Computed values

According to a fit to the RPA's screening (on r²SCAN's bands), Mg$_3$Se$_2$Te (Cc) has a range-separation parameter μ of 1.12 Å⁻¹.